First-principles data

According to r²SCAN+rVV10, Cu_i in cubic gallium antimonide (remark: the guest may have taken a host atom's site) has a r_min(Cu–Ga), charge state q = -1 of 2.41 Å.